crystal & system & method & remark & result \\
\hline
o-Hf₀.₅Zr₀.₅O₂(100)/a-SiO₂ heterostructure & O atom (bonded to 1 Si at 1.61 Å, 1 Zr at 2.07 Å and 1 Hf at 2.46 Å; 0.5 Å from the defect's centre; 0.1 Å into the orthorhombic Hf0.5Zr0.5O2 from the interface) at an O vacancy (charge +2; 0.3 Å into the orthorhombic Hf0.5Zr0.5O2 from the interface) in a stack & HSE06 ΔSCF & atoms' shifts narrowly missed their lab check; one small model of the interface; the alloy is an ordered stand-in; includes a wider rearrangement of the stack; atoms move off their sites; the defect has rebonded away from its first site; not converged with the cell's size & O 1s BE shift vs. the same atom without the defect 0.91 eV \\
hydroxylated α-Al₂O₃(0001) surface with 15.3 bridging OH groups per nm² & O atom (in a molecule with no bond to the surface; bonded to H and C; accepting 2 H bonds from O, donating an H bond to O) of intact adsorbed EtOH, surface concentration Γ = 0.73 nm⁻² & PBEsol ΔSCF on r2SCAN+rVV10 geometries & not checked against measurements & core-level O 1s binding-energy shift (relative to O bonded to H and C in gaseous EtOH) -2.03 eV \\
glassy In₂O₃ & O atom (neighbours In at 2.06 Å (which has 6 O), In at 2.11 Å (6 O), In at 2.17 Å (5 O)), non-defective cell, melt-quench realization 3 & r2SCAN ΔSCF & not checked against measurements; a learned potential made the glass & O 1s BE shift vs. mean O BE of the defect-free film -0.48 eV \\
a-InGaZnO₄ obtained at a quenching rate of 270 K ps⁻¹ & O atom (neighbours Ga at 1.82 Å (which has 4 O), In at 2.02 Å (5 O), Zn at 2.05 Å (4 O); 2.55 Å from the defect) at interstitial H (charge -1; as H on metal; nearest metals Zn at 1.7 Å, In at 2.0 Å, Zn at 2.1 Å, Ga at 2.7 Å and Ga at 3.4 Å) & HSE06 ΔSCF on r2SCAN geometries & not checked against measurements; a learned potential made the glass; usually not the lowest form at this charge; without the cell's charged background, about 0.2 eV higher per unit of positive charge & O 1s BE shift vs. mean O BE of the defect-free film -0.09 eV \\
monoclinic HfO₂(010) sandwiched between TiN(001) electrodes with an excess of 7.5 O atoms/nm² & O atom (bonded to 2 Ti at 1.87 to 1.98 Å and 1 Hf at 2.03 Å; 1.6 Å into the monoclinic HfO2(010) from the electrode's outer plane) in a stack & r2SCAN ΔSCF & atoms' shifts narrowly missed their lab check; one small model of the interface; the shift's zero is unsure by a few tenths of an eV & O 1s XPS chemical shift referenced to the average binding energy of sites 3 to 5.5 Å from the metal in monoclinic HfO₂(010) -0.82 eV \\
(101) face of alpha-cristobalite SiO₂ carrying 4.9 hydroxyls per square nanometre as single silanols & O atom (in C5H13OSi; bonded to C and Si; accepting 2 H bonds from O) of the adsorbed product of the step O-SiMe2(NMe2)* + iPrOH → O-SiMe2(OiPr)* + HNMe2 (earlier: SiMe2(NMe2)2 binds at O-H and loses NMe2 as HNMe2), surface concentration Γ = 0.61 nm⁻² & PBEsol ΔSCF on r2SCAN+rVV10 geometries & not checked against measurements; the product may have lower forms & core-level O 1s binding-energy shift (relative to O bonded to H and C in gaseous iPrOH) -0.37 eV \\
Ti₃AlC(001)–amorphous HfO₂–Ti₃AlC(001) junction & O atom (bonded to 2 Hf at 2.00 to 2.03 Å and 1 Ti at 2.00 Å; 2.8 Å from the defect's centre; 2.0 Å into the amorphous HfO2 from the electrode's outer plane) at an O vacancy (1.8 Å into the amorphous HfO2 from the electrode's outer plane) in a stack & LAK ΔSCF on r2SCAN geometries & atoms' shifts narrowly missed their lab check; one small model of the interface; the stack's own moments are left out; the shift's zero is unsure by a few tenths of an eV & O 1s XPS chemical shift from the mean binding energy 3–5.5 Å from the metal electrode in defect-free amorphous HfO₂ -0.63 eV \\
amorphous In-Zn oxide (In:Zn = 1:3) & O atom (neighbours Zn at 1.97 Å (which has 4 O), Zn at 1.98 Å (4 O), In at 2.09 Å (5 O), Zn at 2.37 Å (4 O); 2.52 Å from the defect) at an O vacancy holding one H (charge +1; as H on metal; the missing O was bonded to 1 In and 3 Zn; nearest metals Zn at 1.9 Å, Zn at 2.0 Å, In at 2.3 Å, Zn at 2.4 Å and Zn at 3.1 Å) & r2SCAN ΔSCF & not checked against measurements; a learned potential made the glass; without the cell's charged background, about 0.2 eV higher per unit of positive charge & O 1s BE shift vs. mean O BE of the defect-free film 0.12 eV \\